Computed values

* cubic InP (#216), interstitial Cu atom at the P-type core of a perfect 60-degree dislocation, Burgers vector 1/2⟨110⟩, line along ⟨110⟩, glide plane (111), core structure: glide set, with a 5/7 ring and a single period, one defect per 16.7 Å of line: r2SCAN meta-GGA (remark: this method missed its lab check in Si; includes the potential of a charged line, which depends on the cell) E_b to the dislocation (q = +1, E_b > 0 attractive) 1.46 eV
* tetragonal Nb4N3 (#139), solute Mg atoms, rich limits set by the pure elements or spontaneous vacancies, ignoring other compounds: RPBE on r2SCAN geometries (remark: not checked against measurements) equilibrium E_a for interstitial diffusion from the ground-state site, Nb-rich 8.81 eV, equilibrium E_a for interstitial diffusion from the ground-state site, N-rich 10.18 eV
* N on O's site in a stack of monoclinic HfO2(010) between Mo(110) electrodes, 4.4 Å from the electrode's outer plane at interface 1, in the monoclinic HfO2, at a site bonded to 3 Hf, 9.4×10¹³ per cm²: HSE06 hybrid DFT (remark: one site in one model; not checked against measurements) E_f at the electrode's E_F (N2 and O2 molecule references) 3.40 eV
* AlN(0001) with 0.75 F per top-layer Al atom, surface Al atom (bonded to 3 N and F; 1.8 Å below the adsorbate-free surface's top heavy atom) beside intact adsorbed CO, coverage 1.00 per nm²: PBEsol ΔSCF on r2SCAN+rVV10 geometries (remark: its lab check passed, but had no case like this; the slab has an unscreened polarization field; the slab's own field lowers the top's lines by roughly 0.55 eV against the substrate's; its calibration, in a metal, may not carry over; a bond of the surface opens) Al 2p3/2 binding energy (referenced to the vacuum level of the adsorbate-free surface, calibrated to one measured line) 80.87 eV
* clean Ta(110), reaction Et* + H* → C2H6 (ligand's removal by adsorbed hydrogen; following C2H6 → Et* + H*), 1.23 nm² cell: r2SCAN+rVV10 Bader charge of reacting H (TS) -0.15 e
* HfO2 (polar orthorhombic, Pca2_1) co-doped with Y on 12.5% and Ge on 6.25% of cation sites, with charge-compensating vacancies on 3.12% of the O sublattice, stress-free, one quasi-random Hf26Y4Ge2O62 cell: DFT-LDA (remark: not checked against measurements) arithmetic mean of the Voigt and Reuss bulk moduli 200 GPa, shear modulus (Voigt–Reuss–Hill average) 86 GPa
* the reaction MeCpH* → (MeCp)* + H* on Hf/N-terminated HfN(100), MeCpH: 1-methylcyclopentadiene: RPBE//rev-vdW-DF2 activation energy (E_a) relative to the adsorbed reactant state 0.55 eV, apparent activation energy relative to the gas-phase reactant 0.14 eV
* amorphous In-Zn oxide (In:Zn = 1:1), O atom (of a hydroxyl; neighbours In at 2.07 Å (which has 5 O), In at 2.30 Å (6 O), In at 2.47 Å (6 O); H at 1.010 Å; 1.01 Å from the defect) at interstitial H (charge +1; as a hydroxyl; nearest metals In at 2.6 Å, Zn at 2.6 Å, In at 2.6 Å, In at 2.7 Å and In at 3.2 Å): r2SCAN with half a core hole (remark: such values missed their lab check; a learned potential made the glass) change in oxygen K-edge X-ray absorption onset energy from that of the same atom without the defect 1.83 eV, O K-edge absorption centroid shift relative to the same atom without the defect 1.80 eV
* alpha-Al2O3 (R-3c), Ca on Al's site next to Hf on Al's site, in its lowest form at each charge: DD-r2SCAN (remark: not checked against measurements) (+/0) thermodynamic transition level above the valence band edge 1.64 eV, pressure coefficient of the (+1/0) charge transition level with respect to the valence band edge -3 meV/GPa, pressure dependence of the (+1/0) level depth below E_C, d(E_C − E_T)/dP 54 meV/GPa
* amorphous phase of In-Ga-Zn-O with 1:3:6 cation stoichiometry, O atom (bonded to 2 Ga and 1 Zn; 3.13 Å from the defect) at an O vacancy holding one H (charge -1; as H on metal; the missing O was bonded to 1 Ga and 3 Zn; nearest metals Zn at 1.7 Å, Ga at 1.8 Å, Zn at 2.1 Å, Zn at 2.1 Å and Ga at 3.4 Å): LAK on r2SCAN geometries (remark: such values missed their lab check; a learned potential made the glass; it may ionize in a larger cell; metals trap two of the electrons, and in HSE06 such forms are almost never as stable as charge +1) oxygen-17 quadrupolar coupling C_Q 4.73 MHz
* amorphous InGaZnO4, O atom (bonded to 2 Ga and 1 Zn; 2.49 Å from the defect) at an O vacancy with one H 2.4 Å away (charge -1; as H on metal; the missing O was bonded to 3 In and 1 Ga; the metals nearest to the vacant site are Ga at 1.4 Å, In at 1.9 Å, In at 2.1 Å, In at 2.5 Å and Ga at 3.4 Å): r2SCAN meta-GGA (remark: not checked against measurements; a learned potential made the glass; it may ionize in a larger cell; metals trap two of the electrons, and in HSE06 such forms are almost never as stable as charge +1; without the cell's charged background, about 0.2 eV higher per unit of positive charge; with the core hole its sign may differ) O 1s XPS binding energy shift (initial-state approximation) referenced to the mean of all O sites in the defect-free film 0.07 eV, initial-state contribution to the O 1s binding energy shift, referenced to the same atom with no defect present -0.44 eV
* BN (P63mc), wurtzite structure, in tension along [2-1-10], other stresses relaxed: RPBE tensile Cauchy stress σ at a strain of 15% 78.4 GPa
* second transition structure in the aqueous cleavage of the Zr-O bond of Zr(OH)3-OZr(OH)3 (a cluster model of ZrO2) by H2O2 whose O-O bond stays intact, 3 further explicit waters, etchant at 1 mol/L, a path on which the metal first binds the new group; at this point: H transfer: B3LYP-D4/C-PCM zirconium–oxygen separation along the bond to the leaving group 2.148 angstrom, unsigned wavenumber of the imaginary mode 283 1/cm
* polar Pca2_1 ZrO2(001) slab between the (110) faces of two tungsten electrodes shorted together, 8 cation planes thick, bcc W strained to fit the film, abrupt single-domain model, polarization counted from cubic fluorite, with 1/2 O removed and 1/2 F added for each outermost cation at its top interface, polarized away from the top interface: r2SCAN+rVV10 (remark: not checked against measurements) P_⊥(mid-film)/P_⊥(bulk) 108 %
* sublimation Ag2(C10H19N2)2(s) → Ag2(C10H19N2)2(g) (C10H19N2 has SMILES CC(C)(C)N=C1CCC(C)(C)[N-]1), molecular crystal, space group P21/c, 2 formula units per primitive cell: rev-vdW-DF2 (remark: this method missed its lab check on differences between like compounds; this functional's sublimation energies depend on the pseudopotentials) latent heat of sublimation at 298 K 157.3 kJ mol⁻¹
* CH2CNH on (010)-oriented NiSi with a mixed Ni/Si terminating layer (crystal axes chosen so that b < a < c): rev-vdW-DF2 N-H bond length of the adsorbed species 1.02 angstrom